Calculated properties

According to RPBE//rev-vdW-DF2, decomposition of adsorbed RuCl₂(CO)₂ to adsorbed RuCl₂(CO) and adsorbed CO on Ru(0001) with 5.9 preadsorbed Cl atoms per nm² (supercell area of 1.02 nm²) (remark: the barrier may be too high, as the path starts above the reactants' lowest state; the saddle has no imaginary mode on a rigid slab; the barrier may be too low, as DFT didn't follow the whole path; an earlier saddle may be higher) has a barrier height from the adsorbed reactant to the transition state of 1.38 eV and a transition-state energy relative to that on the clean surface, both referenced to the gas phase of 3.54 eV.
At the r²SCAN+rVV10//rev-vdW-DF2 level, the reaction Mo(CH2CHCH2)Cp(CO)2* → Mo(CH2CHCH2)Cp(CO)* + CO* on Mo(110) precovered with 1.7 CH2CHCH2 per nm² (supercell area of 1.75 nm²) (remark: the same calculation in rev-vdW-DF2 missed its lab check on clean surfaces' barriers; an adsorbed state may be short-lived) shows a barrier height from the adsorbed reactant to the transition state of 0.06 eV.